IrF₆ + HCOOH → Ir(HCOO)F₅ + HF (gas-phase protonolysis)
functional: ωB97X-D3(BJ)
reaction entropy at 298 K and 1 bar: -2.5 J/(mol K)
zero-point contribution to the reaction enthalpy: -11.5 kJ/mol